At the HSE06 on r2SCAN geometries level, an In atom (neighbours O at 2.04, 2.14, 2.19 and 2.19 Å; nearest metal Zn at 3.13 Å; 1.96 Å from the defect) with the most spin in its sphere at an O vacancy (charge +1; the missing O was bonded to 3 In and 1 Zn; nearest metals Zn at 1.8 Å, In at 2.0 Å, In at 2.3 Å, In at 2.5 Å and Ga at 3.6 Å) in amorphous InGaZnO4 (remark: a learned potential made the glass; this form is never the stable one in HSE06) shows a s-projected atomic spin population (PAW sphere) of 0.042 electrons, an atomic p spin population (PAW sphere) of 0.039 electrons and an on-site d spin population (PAW sphere) of 0.013 electrons.
According to transition-state theory on rev-vdW-DF2//r2SCAN+rVV10, the reaction OH* + pyrrole → NC4H4* + H2O on amorphous SiO<sub>2</sub> film surface with an areal OH density of 4.1/nm² (1.45 nm² supercell, gas pressure 10 Pa) (remark: this method missed its lab check on sticking probabilities; an approximate top, which may be no true saddle; one patch of a glass that a learned potential made; the adsorbed and transition states count from slightly different forms of the surface; the slab has a lower form) has an Arrhenius activation energy E<sub>a</sub> with the adsorbed state as initial state, T = 250 °C of 1.56 eV and a log10 of the first-order rate constant for reaction of the adsorbed species, in s⁻¹, at 250 °C of -3.4.